DFT results

Mo(110) (clean surface), Mo(CO)6 adsorbed on a full inhibitor layer of HCOOH (bound by HCOOH → CHO2* + ½ H2; 7.2 per nm²), less one molecule per cell,, surface cell area 1.54 nm², p = 10 Pa | transition-state theory on optB88-vdW//r²SCAN+rVV10 (remark: not checked against measurements; with estimated vibrations) | log10 of the fractional coverage of physisorbed or chemisorbed intact molecules in equilibrium with the gas at 250 °C, not counting reactions: -6.7